According to r²SCAN-D4//ωB97X-D3(BJ), the gas-phase ligand exchange Pt(acac)2 + AlCl3 → Pt(acac)Cl + Al(acac)Cl2 (acac: acetylacetonate) (remark: not checked against measurements) has a Δ‡H at 298 K (singlet PES, referenced to separated reactants) of 18.7 kJ/mol.
According to CCSD(T)//PBE0-D3(BJ), the gas-phase reaction ScMe3 + H2O → ScMe2(OH) + CH4 (remark: not checked against measurements; the reactants first form a complex; the barrier from the reactants' complex may be much higher) has a one-step enthalpic barrier at 298 K, measured from the isolated reactants of -97.8 kJ/mol.
According to ωB97M(2)//PBE0-D3(BJ), the gas-phase reaction Zr(MeCp)2Me(OMe) → Zr(MeCp)2HMe + HCHO (remark: not checked against measurements; the saddle lies below the separated products) has an enthalpy of activation at 298 K (one step) of 231.9 kJ/mol.
At the CCSD(T)//PBE0-D3(BJ) level, the gas-phase reaction cyclo[C(CH2CH3)(SiI3)CHCHCHCH] → cyclo[C(CHCH3)CHCHCHCH] + SiHI3 (remark: the same calculation in ωB97M-V missed its lab check on main-group barriers) shows an activation enthalpy at 298 K (one step) of 296.2 kJ/mol.
At the r²SCAN-D4//PBE0-D3(BJ) level, the gas-phase reaction NiCl2 + NH3 → NiCl(NH2) + HCl (remark: not checked against measurements; the saddle lies below the separated products; the barrier from the reactants' complex may be much higher) shows a one-step enthalpic barrier at 298 K, measured from the isolated reactants of 66.1 kJ/mol.
At the PW6B95-D3(BJ)//ωB97X-D3(BJ) (ωB97X-V for some structures) level, the bimolecular oxidative-addition reaction between Ru(C$_6$H$_6$)(g) and H$_2$O(g) producing RuH(C$_6$H$_6$)(OH)(g) (remark: the same calculation in ωB97M-V missed its lab check on activation energies) shows a Δ‡H at 298 K (singlet PES, referenced to separated reactants) of 27.5 kJ/mol.
According to PBE0-D3(BJ), the gas-phase reaction SeH(OtBu) → Se + tBuOH (remark: not checked against measurements; the products need a change of spin) has an enthalpy of activation at 298 K (one step) of 161.0 kJ/mol and a molar entropy of activation for one step at 298 K and 1 bar of -2 J/(mol K).
At the r²SCAN-D4//PBE0-D3(BJ) level, the gas-phase reaction Si(NEt2)4 + HF → SiF(NEt2)3 + HNEt2 (remark: not checked against measurements; the barrier from the reactants' complex may be much higher) shows a one-step enthalpic barrier at 298 K, measured from the isolated reactants of 34.8 kJ/mol.
According to PW6B95-D3(BJ)//ωB97X-D3(BJ), the gas-phase reaction CoCp(CO) + Si(NH2)(OSiH3)3 → CoH(NHSi(OSiH3)3)Cp(CO) (second reactant: a molecular model of an amino group on oxide; surface modeled: silicon oxynitride) (remark: not checked against measurements) has an activation enthalpy at 298 K relative to the separated reactants on the triplet surface of 117.7 kJ/mol.
At the PBE0-D3(BJ) level, the gas-phase reaction Zn(OiPr)2 → Zn(OH)(OiPr) + propene (remark: not checked against measurements) shows an enthalpy of activation at 298 K (one step) of 245.7 kJ/mol and a molar entropy of activation for one step at 298 K and 1 bar of 14 J/(mol K).
At the CCSD(T)//PBE0-D3(BJ) level, the gas-phase reaction Se(OEt)2 + H2O → Se(OH)(OEt) + EtOH (remark: not checked against measurements; the barrier from the reactants' complex may be much higher) shows a one-step enthalpic barrier at 298 K, measured from the isolated reactants of 126.2 kJ/mol.
At the CCSD(T)//PBE0-D3(BJ) level, the gas-phase reaction SiH3(NEtMe) → SiH2 + HNEtMe (remark: not checked against measurements) shows an enthalpy of activation at 298 K (one step) of 273.8 kJ/mol.
According to CCSD(T)//PBE0-D3(BJ), the gas-phase reaction InMe3 + H2S → InMe2(SH) + CH4 (remark: not checked against measurements; the barrier from the reactants' complex may be much higher) has a one-step enthalpic barrier at 298 K, measured from the isolated reactants of 42.7 kJ/mol.
At the ωB97M-V//PBE0-D3(BJ) in PySCF level, the gas-phase reaction B(nBu)Cl2 → BHCl2 + C4H8 (C4H8: 1-butene) (remark: this method missed its lab check) shows an enthalpy of activation at 298 K (one step) of 151.7 kJ/mol.
According to r²SCAN-D4//PBE0-D3(BJ), the gas-phase reaction Nb(OEt)5 + H2O → Nb(OH)(OEt)4 + EtOH (remark: not checked against measurements; the saddle lies below the separated products; the reactants first form a complex; the barrier from the reactants' complex may be much higher) has a one-step enthalpic barrier at 298 K, measured from the isolated reactants of -27.8 kJ/mol.
At the ωB97M-V//PBE0-D3(BJ) level, the gas-phase reaction WO2HI → WO2 + HI (remark: not checked against measurements; the saddle lies below the separated products; spin-contaminated) shows an enthalpy of activation at 298 K (one step) of 315.2 kJ/mol, a one-step activation free energy at 298 K and 1 bar of 310 kJ/mol, a one-step activation free energy at 500 K and 1 bar of 308 kJ/mol and a one-step activation free energy at 700 K and 1 bar of 306 kJ/mol.
According to r²SCAN-D4//PBE0-D3(BJ), the gas-phase reaction SiH2I2 + HF → SiHFI2 + H2 (remark: not checked against measurements; the barrier from the reactants' complex may be much higher) has a one-step enthalpic barrier at 298 K, measured from the isolated reactants of 110.4 kJ/mol.
At the CCSD(T)//PBE0-D3(BJ) level, the gas-phase reaction Cu(NMe2) → CuH + MeN=CH2 (remark: not checked against measurements) shows an enthalpy of activation at 298 K (one step) of 132.3 kJ/mol.
At the r²SCAN+rVV10//PBE0-D3(BJ) level, the gas-phase reaction Al(Me-amd)I2 → Al(CH3)I2 + CH3NCNCH3 (Me-amd: N,N'-dimethylacetamidinate) (remark: the same calculation in ωB97M-V missed its lab check on main-group barriers; the saddle lies below the separated products; a bond opens before this saddle, over an unknown barrier) shows an activation enthalpy at 298 K (one step) of 237.5 kJ/mol.
At the ωB97M(2)//PBE0-D3(BJ) level, the gas-phase reaction SiMe3(OiPr) → SiMe3(OH) + propene (remark: not checked against measurements) shows an enthalpy of activation at 298 K (one step) of 259.9 kJ/mol.
According to ωB97M(2)//PBE0-D3(BJ), the gas-phase reaction InMe2(NiPr2) → InMe2(NHiPr) + propene (remark: not checked against measurements) has an enthalpy of activation at 298 K (one step) of 273.4 kJ/mol.
According to CCSD(T)//ωB97X-D3(BJ), the gas-phase ligand-exchange reaction SiCl(CH$_3$)$_3$ + AlH$_3$ → SiH(CH$_3$)$_3$ + AlH$_2$Cl (remark: not checked against measurements) has a Δ‡H at 298 K (singlet PES, referenced to separated reactants) of 12.8 kJ/mol.
According to r²SCAN-D4//ωB97X-D3(BJ), the gas-phase reaction HfCp2Cl2 + HOSiH2OSiH2OH → Hf(OSiH2OSiH2OH)CpCl2 + CpH (second reactant: a molecular model of a pair of neighbouring silanols; surface modeled: silica) (remark: not checked against measurements; a proton relay through the neighboring OH wasn't searched, and can be far lower) has a Δ‡H at 298 K (singlet PES, referenced to separated reactants) of 21.6 kJ/mol.
At the r²SCAN-D4//PBE0-D3(BJ) level, the gas-phase reaction GaMe2(NEt2) → GaMe2(NHEt) + C2H4 (remark: not checked against measurements) shows an enthalpy of activation at 298 K (one step) of 268.3 kJ/mol.
According to RPBE//PBE0-D3(BJ), the gas-phase reaction SiI3OCH(CH2N(CH3)2)(CH3) → CH3N(CH3)CH2CHCH2 + SiI3OH (remark: the same calculation in ωB97M-V missed its lab check on main-group barriers) has an activation enthalpy at 298 K (one step) of 170.4 kJ/mol.
According to CCSD(T)//ωB97X-D3(BJ), the protonolysis reaction SiH$_3$N(CH$_3$)$_2$(g) + N$_2$H$_4$(g) → SiH$_3$NHNH$_2$(g) + HN(CH$_3$)$_2$(g) (remark: the same calculation in ωB97M-V missed its lab check on activation energies) has a Δ‡H at 298 K (singlet PES, referenced to separated reactants) of 94.3 kJ/mol.
According to r²SCAN-D4//PBE0-D3(BJ), the gas-phase reaction WCl5 + H2 → WHCl4 + HCl (remark: not checked against measurements; spin-orbit coupling is treated only roughly) has a one-step enthalpic barrier at 298 K, measured from the isolated reactants of 102.6 kJ/mol.
At the PBE0-D3(BJ)//ωB97X-D3(BJ) level, the protonolysis reaction BCl$_3$(g) + N$_2$H$_4$(g) → BCl$_2$NHNH$_2$(g) + HCl(g) (remark: the same calculation in ωB97M-V missed its lab check on activation energies) shows a Δ‡H at 298 K (singlet PES, referenced to separated reactants) of -8.5 kJ/mol.
According to ωB97M-V//ωB97X-D3(BJ), the gas-phase reaction Al(CH3CH(CH3)O)(CH3)2 + Si(NH2)4 → Al(NHSi(NH2)3)(CH3CH(CH3)O)(CH3) + CH4 (second reactant: a molecular model of an amino group; surface modeled: silicon nitride) (remark: not checked against measurements) has a Δ‡H at 298 K (singlet PES, referenced to separated reactants) of 11.6 kJ/mol.
At the PW6B95-D3(BJ)//ωB97X-D3(BJ) level, the gas-phase protolysis Si(CH3)3(N(CH3)2) + HCOOH → Si(CH3)3(OCHO) + HN(CH3)2 (remark: the same calculation in ωB97M-V missed its lab check on activation energies) shows a Δ‡H at 298 K (singlet PES, referenced to separated reactants) of 7.4 kJ/mol.
At the RPBE//PBE0-D3(BJ) level, the gas-phase reaction SiI3OC(CH3)(CHC(CH3)(O)) → CH3CCC(CH3)O + SiI3OH (remark: the same calculation in ωB97M-V missed its lab check on main-group barriers) shows an activation enthalpy at 298 K (one step) of 251.8 kJ/mol.
According to CCSD(T)//ωB97X-D3(BJ), gas-phase ligand exchange between SiCl(CH3)3 and AlCl3 to form SiCl2(CH3)2 and Al(CH3)Cl2 (remark: not checked against measurements) has a Δ‡H at 298 K (singlet PES, referenced to separated reactants) of 142.0 kJ/mol.